Computed values

Within DFT-r2SCAN, Pt3Cd [#65] is found to have a formation energy per atom of -0.2 eV per atom.
Within r²SCAN+rVV10, LiScIn2I6 [#146] is found to have a formation energy per atom of -1.0 eV per atom.
HfTa2B6 [#191] was studied in DFT-r2SCAN, where its formation energy per atom equals -0.8 eV per atom.
Within r²SCAN+U, CaFeF4 [#140] is found to have a formation energy per atom of -3.4 eV per atom.
Within r²SCAN+rVV10, SrScBi3 [#57] is found to have a formation energy per atom of -0.7 eV per atom.
Within r²SCAN+rVV10, CsYGeSe3 [#11] is found to have a formation energy per atom of -1.4 eV per atom.
Within r²SCAN+rVV10, K3Ru2Br9 [#176] is found to have a formation energy per atom of -1.1 eV per atom.
Within DFT-r2SCAN, LaYGa [Pnma] is found to have a formation energy per atom of -0.5 eV per atom.
Sr2EuFeO5 [Fmmm] was studied in r²SCAN+U, where its formation energy per atom equals -2.7 eV per atom.
Within DFT-r2SCAN, aktashite (Cu6Hg3As4S12) is found to have a formation energy per atom of -0.3 eV per atom.
Within DFT-r2SCAN, VRuPt3 [#12] is found to have a formation energy per atom of -0.3 eV per atom.
Within DFT-r2SCAN, Zr6CO [R32] is found to have a formation energy per atom of -1.0 eV per atom.